DFT results

Ti2RhC (space group R-3m) | r²SCAN | electron occupation of the 3d subshell per titanium atom: 2.8 | Ti 3d-band center vs. E_F (occupied states): -2.64 eV | electron occupation of the 4d subshell per rhodium atom: 8.4 | Rh 4d-band center vs. E_F (occupied states): -2.77 eV | electron occupation of the 2p subshell per carbon atom: 3.3 | C 2p-band center vs. E_F (occupied states): -3.53 eV
Er2Au (space group Pnma) | r²SCAN | electron occupation of the 5d subshell per erbium atom: 2.1 | Er 5d-band center vs. E_F (occupied states): -1.84 eV | electron occupation of the 5d subshell per gold atom: 9.4 | Au 5d-band center vs. E_F (occupied states): -5.25 eV
cobalt orthoarsenate (Co3(AsO4)2) (space group I-4) | r2SCAN+U | electron occupation of the 3d subshell per cobalt atom: 7.2 | normalized first moment of the occupied Co 3d projected density of states about the VBM: -2.63 eV | electron occupation of the 4s subshell per arsenic atom: 0.5 | normalized first moment of the occupied As 4s projected density of states about the VBM: -9.64 eV | electron occupation of the 4p subshell per arsenic atom: 1.2 | normalized first moment of the occupied As 4p projected density of states about the VBM: -5.84 eV
Mn2Rh4GaGe (space group R-3m) | r²SCAN | electron occupation of the 3d subshell per manganese atom: 5.5 | Mn 3d-band center vs. E_F (occupied states): -2.80 eV | electron occupation of the 4d subshell per rhodium atom: 8.4 | Rh 4d-band center vs. E_F (occupied states): -2.94 eV | electron occupation of the 4s subshell per gallium atom: 1.2 | Ga 4s-band center vs. E_F (occupied states): -7.55 eV
BaCaAs (space group I4/mmm) | r2SCAN+rVV10 | electron occupation of the 5p subshell per barium atom: 6.0 | Ba 5p-band center vs. E_F (occupied states): -14.43 eV | electron occupation of the 4s subshell per arsenic atom: 1.8 | As 4s-band center vs. E_F (occupied states): -10.41 eV | electron occupation of the 4p subshell per arsenic atom: 5.0 | As 4p-band center vs. E_F (occupied states): -2.43 eV
C4H14MnN8O6 (space group P-1) | r2SCAN+rVV10 | electron occupation of the 3d subshell per manganese atom: 5.2 | normalized first moment of the occupied Mn 3d projected density of states about the VBM: -1.91 eV | electron occupation of the 2p subshell per carbon atom: 2.1 | normalized first moment of the occupied C 2p projected density of states about the VBM: -6.37 eV | electron occupation of the 2p subshell per oxygen atom: 5.1 | normalized first moment of the occupied O 2p projected density of states about the VBM: -5.83 eV
NiInSn3 (space group C2/m) | r²SCAN | electron occupation of the 5s subshell per tin atom: 1.6 | Sn 5s-band center vs. E_F (occupied states): -6.97 eV | electron occupation of the 5p subshell per tin atom: 2.5 | Sn 5p-band center vs. E_F (occupied states): -3.47 eV
Ti4Mn2Ga5 (space group P2/m) | r²SCAN | electron occupation of the 4p subshell per gallium atom: 2.4 | Ga 4p-band center vs. E_F (occupied states): -3.29 eV
GdYO3 (space group Pnma) | r²SCAN | electron occupation of the 2p subshell per oxygen atom: 4.9 | normalized first moment of the occupied O 2p projected density of states about the VBM: -1.66 eV
TaMo7 (space group Cmmm) | r²SCAN | electron occupation of the 5d subshell per tantalum atom: 3.9 | Ta 5d-band center vs. E_F (occupied states): -2.66 eV | electron occupation of the 4d subshell per molybdenum atom: 5.2 | Mo 4d-band center vs. E_F (occupied states): -2.80 eV
BaGeSi (space group P2_13) | r²SCAN | electron occupation of the 3p subshell per silicon atom: 3.2 | normalized first moment of the occupied Si 3p projected density of states about the VBM: -3.13 eV
Ni6GaSi (space group P4/mmm) | r²SCAN | electron occupation of the 3d subshell per nickel atom: 8.8 | Ni 3d-band center vs. E_F (occupied states): -2.11 eV | electron occupation of the 4s subshell per gallium atom: 1.3 | Ga 4s-band center vs. E_F (occupied states): -7.37 eV | electron occupation of the 4p subshell per gallium atom: 2.5 | Ga 4p-band center vs. E_F (occupied states): -4.38 eV